Computed values

crystal  space group  system  theory  density of electronic states g(E) within roughly 0.2 eV on either side of the Fermi level [states/eV per atom]  strain-induced change in total energy [meV atom⁻¹]  stress in shear [GPa]
Ta5W3  P2/m  +4.5% shear strain between [001] and [010]  PBE  0.787  8.800  3.556